According to r²SCAN with HSE06 band edges, Li on Ca's site in Sr2CaWO6 (I4/m) (in the growth that favours it most) (remark: further charges may be stable; The perfect crystal gains by a distortion that a defect or a carrier set off in another calculation, so it is probably unstable at 0 K, and these numbers are for the undistorted form) has a formation energy in the -1 charge state with the Fermi level at the valence band maximum of 2.12 eV.
According to r²SCAN, the ZnSn2O5 (110) surface (Cmcm, No. 63) (terminated by 2 O over O) has a theoretical forbidden gap width at the crystal surface of 1.51 eV.
According to HSE06, Ti-site Nb (NbTi) in Ga4TiO8 (C2/m, No. 12) (remark: further charges may be stable) has a (+/0) donor level above the valence band of 3.53 eV and a (+/0) donor level below the conduction band of 0.73 eV.
According to r²SCAN with HSE06 band edges, Mg-site Co (CoMg) in Mg3ZnO4 (Cm, No. 8) (under growth conditions most conducive to the defect, on the 2a site at (0.25, 0, 0.92)) has a formation energy ΔEf with the Fermi level at the center of the bandgap of 0.10 eV.
According to HSE06, a random alloy of CuGa0.875B0.125S2 (I-42d) has a theoretical band gap Eg of 2.33 eV.
According to r²SCAN, a neutral Al monovacancy (VAl) in AlSiP3 (Pnma, No. 62) (aluminum chemical potential at its upper limit) has a formation energy of 3.63 eV.
At the r²SCAN+rVV10 level, the W2Se3S (0001) surface (P-6m2, No. 187) (terminated by S over W, from the bulk band edges) shows an electron affinity of 4.53 eV.
At the r²SCAN with HSE06 band edges level, O-site Cl (ClO) in HfTi3O8 (P-1, No. 2) (Wyckoff position 2i (0.42, 0.63, 0.65)) (remark: further charges may be stable) shows a (+/0) donor level above the valence band of 3.52 eV and a (+/0) donor level below the conduction band of 0.54 eV.